Calculated properties

When the gas-phase proton-transfer reaction RhHF5 + H2 → RhH2F4 + HF is calculated with ωB97X-D3(BJ) (remark: a species has a lower, rearranged form), the length of the reacting Rh–F bond in the first reactant is 1.90 Å, the Mayer's bond order for the reacting rhodium-fluorine bond in the first-listed reactant is 0.77 and the Hirshfeld charge of Rh in the first reactant is 0.92 e.
When a Cl atom (bonded to Si) of intact adsorbed SiH2Cl2 on bare a-Al2O3 (surface coverage 0.90 nm⁻²) is calculated with PBEsol ΔSCF on r2SCAN+rVV10 geometries (remark: not checked against measurements; one small patch, and a learned potential made the glass; at best metastable, as a reacted form is lower), the Cl 2p3/2 binding energy shift relative to Cl bonded to Si in gas-phase SiH2Cl2 is -0.11 eV.
When an interstitial Rh atom in baddeleyite-type HfO2 (charge 0, spin 1/2, about C1 symmetry, nucleus: Rh with 5 O at 2.11 to 2.44 Å and 2 Hf at 2.46 to 2.52 Å, part of the defect and with the most spin) is calculated with HSE06 (remark: transition-metal guests' couplings missed their lab check; this charge is never the stable one; the orbital term is left out, and may be large), the smallest-magnitude principal value of the ¹⁰³Rh hyperfine tensor is 81.1 MHz, the middle-magnitude eigenvalue of the ¹⁰³Rh hyperfine tensor A is 88.8 MHz, the largest-magnitude principal value of the ¹⁰³Rh hyperfine tensor is 159 MHz and the core-polarization part of the isotropic ¹⁰³Rh hyperfine coupling is 16.5 MHz.
When the reaction Al(CH3)2Cl* → Al(CH3)Cl* + CH3* on Al-terminated RuAl(100) precovered with 2.5 (EtCp) per nm² (slab cell with a surface area of 1.61 nm²) is calculated with r2SCAN+rVV10//rev-vdW-DF2 (remark: the same calculation in rev-vdW-DF2 missed its lab check on clean surfaces' barriers; the barrier may be too high, as the path starts above the reactants' lowest state; the saddle has no imaginary mode on a rigid slab; the layer rearranges into a higher form than its reference, and a lower one may exist; the search may have missed a lower arrangement of the layer; the clean surface's cell may differ in width), the coverage-induced shift of the transition-state energy from its clean-surface value, both relative to the gas phase is 0.92 eV.